Calculated properties

Crystal; System; Theory; Shortest non-bonded adsorbate F to surface S distance [angstrom]
octafluorocyclobutane adsorbed on a free monolayer of WS2; non-dissociative adsorption, θ = 0.72 nm⁻²; r2SCAN+rVV10; 3.28